{"formula": "c-BN", "case": "Hf-on-B substitution, +1 charge state, 1 × 10²⁰ defects per cm³, at 300 K within the relaxation time approximation, excluding scattering by free carriers", "xc": "PBEsol (partly with r2SCAN force constants) + T-matrix and Boltzmann transport", "remark": "the same calculation in r2SCAN missed its lab check on dopants that give free carriers; the defect's scattering is probably a little low; from a small supercell, whose images affect the defect strongly", "cut-off frequency below which phonon modes account for 50% of the lattice heat conduction [THz]": 13, "MFP below which phonons contribute 50% of the lattice thermal conductivity [nm]": 65}
{"formula": "3C-SiC", "sg": "F-43m", "case": "Ga on C's site, charge -1, no free-carrier scattering, 1e20 defects/cm³, 300 K, relaxation-time approximation", "xc": "PBEsol (partly with r2SCAN force constants) + T-matrix and Boltzmann transport", "remark": "the same calculation in r2SCAN missed its lab check on dopants that give free carriers; the defect's scattering is probably a little low; may not be converged in the phonon mesh", "cut-off frequency below which phonon modes account for 50% of the lattice heat conduction [THz]": 2.0, "MFP below which phonons contribute 50% of the lattice thermal conductivity [nm]": 1700}
{"formula": "Si", "case": "substitutional Ag impurity, +1 charge state, 1 × 10²⁰ defects per cm³, at 300 K within the relaxation time approximation, excluding scattering by free carriers", "xc": "PBEsol (partly with r2SCAN force constants) + T-matrix and Boltzmann transport", "remark": "the same calculation in r2SCAN missed its lab check on dopants that give free carriers; may not be converged in the phonon mesh; rough, as its electronic state depends on the k-points; the force constants are rough; sensitive to a small gap between the defect's levels", "cut-off frequency below which phonon modes account for 50% of the lattice heat conduction [THz]": 2.7, "MFP below which phonons contribute 50% of the lattice thermal conductivity [nm]": 61}
{"formula": "bixbyite In2O3", "sg": "Ia-3", "case": "Ag on In's site, C2-symmetric In site, neutral, 1e20 defects/cm³, 300 K, relaxation-time approximation", "xc": "r2SCAN + T-matrix and Boltzmann transport", "remark": "this method missed its lab check; the change in the bonds probably reaches beyond the atoms calculated", "cut-off frequency below which phonon modes account for 50% of the lattice heat conduction [THz]": 1.5, "MFP below which phonons contribute 50% of the lattice thermal conductivity [nm]": 120}
{"formula": "InP", "case": "Sn-on-P substitution, -1 charge state, 1 × 10²⁰ defects per cm³, at 300 K within the relaxation time approximation, excluding scattering by free carriers", "xc": "HSE06 (partly with r2SCAN force constants) + T-matrix and Boltzmann transport", "remark": "the same calculation in r2SCAN missed its lab check on dopants that give free carriers; the defect's scattering is probably a little low", "cut-off frequency below which phonon modes account for 50% of the lattice heat conduction [THz]": 1.2, "MFP below which phonons contribute 50% of the lattice thermal conductivity [nm]": 290}
{"formula": "rhombohedral ZnInGaO4", "sg": "R3m", "case": "oxygen vacancies, ordered structure, O site coordinated by 1 Zn and 3 In, +2 charge state, electron-phonon scattering neglected, defect concentration 1×10²⁰ cm⁻³, T = 300 K, RTA", "xc": "r2SCAN + T-matrix and Boltzmann transport", "remark": "this method missed its lab check on dopants that give free carriers; the defect's scattering is probably a little low; the real, disordered material conducts heat much less well; a lower structure may have been missed; this charge state may not be the stable one", "cut-off frequency below which phonon modes account for 50% of the lattice heat conduction [THz]": 1.4, "MFP below which phonons contribute 50% of the lattice thermal conductivity [nm]": 220}
{"formula": "beta-Ga2O3", "sg": "C2/m", "case": "F-on-O substitution, threefold-coordinated O site with two octahedral Ga neighbors, charge state +1, free-carrier scattering neglected, defect concentration 1×10²⁰ cm⁻³, 300 K, RTA", "xc": "r2SCAN + T-matrix and Boltzmann transport", "remark": "this method missed its lab check on dopants that give free carriers; the defect's scattering is probably a little low", "cut-off frequency below which phonon modes account for 50% of the lattice heat conduction [THz]": 2.2, "MFP below which phonons contribute 50% of the lattice thermal conductivity [nm]": 87}
{"formula": "diamond (C)", "case": "Al in an interstitial position, 1 × 10²⁰ cm⁻³ defects in the +2 charge state, 1 unpaired electron each, at 300 K in the relaxation time approximation, excluding scattering by free carriers", "xc": "PBEsol (partly with r2SCAN force constants) + T-matrix and Boltzmann transport", "remark": "the same calculation in r2SCAN missed its lab check on dopants that give free carriers; leaves out scattering by the defect's spin or reorientation; from a small supercell, whose images affect the defect strongly", "cut-off frequency below which phonon modes account for 50% of the lattice heat conduction [THz]": 4.4, "MFP below which phonons contribute 50% of the lattice thermal conductivity [nm]": 2600}